Calculated properties

La2IrPdC (P4/mmm) / r2SCAN / average QTAIM charge of La: 1.60 e / average QTAIM charge of Ir: -0.66 e / average QTAIM charge of Pd: -1.22 e / average QTAIM charge of C: -1.32 e
tetragonal Li2LaNpO2Se2 (P4mm) / HSE06 / calculated electronic band gap: 2.26 eV
BaPt4Zn6 (P-6m2) / r2SCAN / average volume of barium atoms by Bader partitioning: 23.4 Å³ / average volume of platinum atoms by Bader partitioning: 22.6 Å³ / average volume of zinc atoms by Bader partitioning: 13.1 Å³
Ta2NbW (Fm-3m) / r2SCAN / shortest Ta–Nb distance: 2.82 Å / shortest Ta–W distance: 2.82 Å
monoclinic Co3OF5 (P21) / r²SCAN+U / cell volume per atom: 11.3 Å³/atom
monoclinic Ga3SiCN3 (Pm) / r2SCAN / C44: 132 GPa / C55: 113 GPa / C66: 112 GPa / C15: 2.6 GPa / C25: 1.9 GPa / C35: -2.9 GPa
orthorhombic DyIrGe (Pnma) / r2SCAN / resistivity–mean free path product along the worst axis: 36.8 ×10⁻¹⁶ Ω m²
hexagonal CsLaO2 (P63/mmc) / r²SCAN shifted to the HSE06 gap / real part of the refractive index at 589 nm with the electric field perpendicular to c: 1.98 / RI at 589 nm (along c): 1.92